Computed values

formula  symmetry  case  method  result
monoclinic Cs3FeO3  P21/c, no. 14  -  r²SCAN  net moment 0.00 μB/atom
tetragonal Sc2O2Se  I4/mmm, no. 139  at 15 GPa  rev-vdW-DF2  mean electron mass 3.97 m_e
orthorhombic SiTeO4  Cmmm, no. 65  -  GGA-PBE  density 5.408 g/cm³; mean distance to the nearest neighbour 1.881 Å; lattice constant a 6.695 Å; lattice constant b 6.757 Å; lattice constant c 2.982 Å; mean distance from the Si site to its 6 nearest neighbours 1.851 Å
orthorhombic Na2In2O3Se  Imm2, no. 44  -  MACE-MPA-0 (machine-learned potential)  lowest optical phonon at the zone centre (negative if imaginary) 68.50 cm⁻¹